Calculated properties

* tetragonal N$_{5}$Ta$_{4}$ (I4/m, no. 87), $\mathrm{Zn_{Ta}}$ center: r2SCAN meta-GGA (remark: not checked against measurements) solution energy (against bulk Zn and bulk Ta) 2.59 eV
* parallel-stacked bilayer GaS halfway between the AbbA BccB and AbbA CaaC stackings, vertical pressure P$_{z}$ = 2 GPa, site labels in bottom-up order, uppercase anions: r2SCAN+rVV10 (remark: not checked against measurements) energy (enthalpy) relative to AbbA BccB stacking 27.81 meV per unit cell, interlayer spacing between the facing atomic planes 3.023 Å
* low-density non-crystalline InGaZnO$_{4}$ (mass density 5.24 g/cm³), H atom (of a hydroxyl; nearest O at 0.968 and 2.32 Å; its O has Zn at 1.91 Å (which has 3 O), Zn at 1.95 Å (4 O)) at interstitial H (charge +1; as a hydroxyl; nearest metals Zn at 2.5 Å, Zn at 2.6 Å, Ga at 3.3 Å, Zn at 3.4 Å and In at 3.4 Å): LAK on r2SCAN geometries (remark: such values missed their lab check, which had only other elements; a learned potential made the glass; includes a lasting rearrangement of the glass) quadrupole coupling C_Q of ²H 0.290 MHz, field-gradient asymmetry η 0.06
* three-N-backbonded Ga dangling bond plus SH near the interface between SiO$_{2}$ and the polar faces of GaN, 0.7 Å inside GaN from interface 1, SiO$_{2}$/GaN on the (0001) Ga face: TASK (remark: one site in one model; a lower structure may be missing; the passivant also bonds to other atoms; a nearby site is lower; a lower state of another sort isn't counted; its depth differs with its charge; the same calculation in HSE06 missed its lab check) transition level above valence band of GaN (+2/0) 0.34 eV
* elementary step Mo(CH$_{2}$CHCHCH$_{2}$)$_{3}$* → Mo(CH$_{2}$CHCHCH$_{2}$)$_{2}$(CH$_{2}$CHCHCH)* + H* on O-covered Mo(110) with 11.4 preadsorbed O atoms per nm², supercell area of 1.75 nm²: rev-vdW-DF2 (remark: the layer has a lower arrangement that the search missed; a lower path may have been missed) C-H distance in the transition state (breaking bond) 1.51 Å, magnitude of the transition state's imaginary frequency (rigid slab) 1204 cm-1, net Bader charge on the adsorbate in the transition state -0.38 e, zero-point correction to the forward barrier -0.18 eV
* 4H-SiC (P63mc), Cl on C's site next to vanadium (V, which isn't a vacancy) on Si's site, 4H polytype, charge +3, spin 1/2, on the quasi-cubic site of C and the quasi-cubic site of Si, about Cs symmetry, nucleus: C with 4 Si at 1.85 to 1.89 Å, 3.96 Å from the atom with the most spin, mean of 2 alike: HSE06 hybrid DFT principal ¹³C hyperfine value (smallest in size) 5.98 MHz, principal ¹³C hyperfine value (middle in size) 6.13 MHz, principal ¹³C hyperfine value (largest in size) 9.28 MHz, core-polarization part of the isotropic ¹³C hyperfine coupling -0.78 MHz
* Ge–S oxidation by H$_{2}$O$_{2}$(aq) in GeS$_{2}$ modeled as the GeH$_{2}$(OH)-SGeH$_{3}$ cluster, stepwise oxidative pathway, 1 M etchant, 3 added explicit waters: LC-ωPBE-D3(BJ)/SMD//B3LYP-D4 (remark: this method missed its lab check; B3LYP-D4 and ωB97M-V disagree, so the saddle may be misplaced) log10 of the Eyring rate per bond in s⁻¹ (25 °C, 1 mol/L of etchant) -19.4
* O vacancy with added H near the amorphous La$_{2}$O$_{3}$/amorphous SiO$_{2}$ interface, 6.0 Å from interface 1 on the amorphous SiO$_{2}$ side: r2SCAN meta-GGA (remark: one site in one model; the passivant doesn't stay bonded at the defect; includes a wider rearrangement of the stack; its depth differs with its charge; not checked against measurements) binding energy (positive if bound) relative to a free H atom (Fermi level at the VBM of amorphous La2O3) 5.54 eV